DFT results

r²SCAN run on Zr4C3O (Pm-3m) finished: shear modulus = 173 GPa, Young's modulus = 416 GPa
phonons alone in r2SCAN, at 300 K run on ScRh2In (Fm-3m), spin-orbit: if heavy finished: phonon-limited resistivity at 300 K = 8.64 μΩ cm, mean free path of electrons at 300 K in r2SCAN, with any correction for spin-orbit coupling = 40.3 nm
r²SCAN run on monoclinic CaV₂O₆ (C2/m) finished: net moment = 0.00 μB per atom
Meep, on r2SCAN run on triclinic YBi₇Ti₆O₂₄ (P1), gap: own, wavelength: 633, pitch: 285, height: 316 finished: efficiency of a flat lens's zone at 633 nm = 66 %
r²SCAN run on tetragonal V₂Mo₂H (P-4m2) finished: volume = 12.1 Å³ per atom
r²SCAN run on rhombohedral Sn₂TeI₂ (R-3m) finished: electronic permittivity by r2SCAN = 11.43
at 0 K, r2SCAN run on tetragonal LaAlN₂ (I-42d) finished: largest clamped Pockels coefficient r = 5.35 pm/V, largest clamped n³r over the permittivity along the field = 4.12 pm/V, clamped n³r in the best direction = 97.7 pm/V
r²SCAN run on TiSn3O5 (P4mm) finished: energy of formation = -1.98 eV per atom
r²SCAN run on orthorhombic Ca₅Ga₂Sb₆ (Pbam), (110) face finished: work function = 4.72 eV
strained cells' levels (r2SCAN, without spin-orbit coupling) run on Mg11SnAs8 (P-3m1), temperature: 900, bands: hse06, carriers: electrons, doping: 19 finished: electrons' deformation potential = 1.6 eV
r2SCAN+rVV10 run on Bi4Te3S3 (R3m) finished: volume = 30.3 Å³ per atom
r2SCAN, from the Fermi surface run on hexagonal V₃SiC₂ (P6₃/mmc) finished: mean plasma frequency = 4.22 eV
r²SCAN run on orthorhombic ordered Sn₀.₂₅Ge₀.₂₅Si₀.₅ (Pna2₁), (011) face finished: surface energy = 1.17 J/m²
r2SCAN+U run on tetragonal Mg₆ZnVO₈ (P4/mmm) finished: density = 4.27 g/cm³, energy above competing phases = 54 meV/atom
phonons alone in r2SCAN, at 300 K run on cubic BaMo₂O₆ (Fm-3m), spin-orbit: if heavy finished: phonon-limited resistivity at 300 K in r2SCAN, with any correction for spin-orbit coupling = 9.89 μΩ cm, mean free path of electrons at 300 K in r2SCAN, with any correction for spin-orbit coupling = 15.1 nm
r2SCAN+rVV10 run on hexagonal Ca₄Pb₆Si₆O₂₁Cl₂ (P6₃/m) finished: bulk modulus = 59 GPa
optB86b-vdW run on tetragonal Ba₁₃O₁₂ (I4/m) finished: energy of formation = -2.62 eV per atom
HSE run on trigonal Sn₄W₇S₁₄Cl₈ (P3) finished: computed least direct gap = 2.29 eV, computed band gap with spin-orbit coupling = 2.00 eV
r²SCAN run on monoclinic Li₂SiO₃ (C2/m), (10-1) face finished: surface energy = 0.84 J/m²
r²SCAN run on LiTl2FeF6 (Fm-3m), (111) surface finished: ionization potential = 6.32 eV
r²SCAN run on Nd2LuGa5O12 (I-42d) finished: largest acousto-optic figure of merit for longitudinal sound = 0.40 10⁻¹⁵ s³/kg, largest Brillouin figure n⁷p²/ρv = 1.9 10⁻⁹ m² s/kg, change of the mean refractive index with pressure = -0.75 10⁻³ per GPa, largest stress-optic coefficient = 3.12 per TPa
r²SCAN run on orthorhombic SrIrO₃ (Cmcm) finished: net moment = 0.00 μB per atom
r²SCAN run on BeGeSe3 (Cc) finished: net moment = 0.00 μB per atom
r2SCANh run on orthorhombic Cs₂LiTaO₄ (Cmc2₁) finished: net moment = 0.00 μB per atom
r²SCAN run on BaSnGe (Pnma), (001) surface finished: ionization potential = 3.45 eV
r²SCAN run on Sr3W2O9 (C2/c) finished: shear modulus = 63 GPa, Young's modulus = 158 GPa
r²SCAN run on hexagonal WRe₃ (P6₃/mmc) finished: volume = 15.0 Å³ per atom
linear response in r2SCAN run on rhombohedral Ti₂Pt₁₅Sn₃ (R-3m) finished: electron-phonon coupling λ in r2SCAN = 0.17
r²SCAN run on orthorhombic MgHf₂N₃ (Immm), (130) face finished: surface energy = 1.53 J/m²
Boltzmann equation in r2SCAN, with Mg's mass set to 157.2 run on Mg3TeO6 (R-3), temperature: 300, mass of: Mg, mass: 157.2 finished: mean lattice thermal conductivity at 300 K by the Boltzmann equation in r2SCAN, with one element's mass changed = 6.50 W/(m K), lattice thermal conductivity in its best direction at 300 K by the Boltzmann equation in r2SCAN, with one element's mass changed = 6.73 W/(m K), lattice thermal conductivity in its worst direction at 300 K by the Boltzmann equation in r2SCAN, with one element's mass changed = 6.04 W/(m K), ratio of the best direction's lattice thermal conductivity to the worst's at 300 K by the Boltzmann equation in r2SCAN, with one element's mass changed = 1.11, mean lattice thermal conductivity with one isotope of each element at 300 K by the Boltzmann equation in r2SCAN, with one element's mass changed = 6.62 W/(m K), mean width of the phonons, as a share of their frequency, at 300 K by the Boltzmann equation in r2SCAN, with one element's mass changed = 2.26 %
Boltzmann equation in r2SCAN+rVV10 run on CoAsS (Pca21), temperature: 300 finished: mean lattice thermal conductivity in r2SCAN with dispersion forces at 300 K = 31.9 W/(m K), lattice thermal conductivity in its worst direction at 300 K by the Boltzmann equation in r2SCAN = 29.33 W/(m K), ratio of the best direction's lattice thermal conductivity to the worst's at 300 K by the Boltzmann equation in r2SCAN = 1.19, mean width of the phonons, as a share of their frequency, at 300 K by the Boltzmann equation in r2SCAN = 0.22 %, share of the lattice thermal conductivity that is tunnelling between modes at 300 K by the Boltzmann equation in r2SCAN = 0.36 %
r²SCAN run on rhombohedral Na₁₁LiAl₄F₂₄ (R-3) (remark: without LO-TO splitting) finished: top optical phonon = 647 cm⁻¹